[r2SCAN meta-GGA] ScNiRhCu in Pmmm: real part of the dielectric constant at a wavelength of 633 nm = 9.6, Im(ε) at 633 nm = 31
[r2SCAN meta-GGA] Ti3NbRh2 in P4/mmm: real part of the dielectric constant at a wavelength of 633 nm = -1.4, Im(ε) at 633 nm = 19
[r2SCAN meta-GGA] Ba2Au6GaSi2 in R-3m: real part of the dielectric constant at a wavelength of 633 nm = -2.6, Im(ε) at 633 nm = 15
[r2SCAN meta-GGA] NbVIrPt in Pmmm: real part of the dielectric constant at a wavelength of 633 nm = 7.8, Im(ε) at 633 nm = 31
[r2SCAN meta-GGA] HfCr2Al5 in I4/mmm: real part of the dielectric constant at a wavelength of 633 nm = 4.3, Im(ε) at 633 nm = 25
[r2SCAN meta-GGA] Ca3Pd4Al2 in C2/m: real part of the dielectric constant at a wavelength of 633 nm = -7.0, Im(ε) at 633 nm = 6.4
[r2SCAN meta-GGA] LaAgZnAl2 in I-4m2: real part of the dielectric constant at a wavelength of 633 nm = 3.0, Im(ε) at 633 nm = 18
[r2SCAN meta-GGA] Rh2MnGe in P4/mmm: real part of the dielectric constant at a wavelength of 633 nm = 4.2, Im(ε) at 633 nm = 17
[r2SCAN meta-GGA] CuZnSeS in R3m: real part of the dielectric constant at a wavelength of 633 nm = 0.29, Im(ε) at 633 nm = 0.80
[r2SCAN meta-GGA] NdIr2B2 in Fddd: real part of the dielectric constant at a wavelength of 633 nm = 8.2, Im(ε) at 633 nm = 11
[r2SCAN meta-GGA] SrPd3Bi2 in C2/m: real part of the dielectric constant at a wavelength of 633 nm = -1.5, Im(ε) at 633 nm = 13
[r2SCAN meta-GGA] NbFe2Pt3 in P4/mmm: real part of the dielectric constant at a wavelength of 633 nm = -6.4, Im(ε) at 633 nm = 32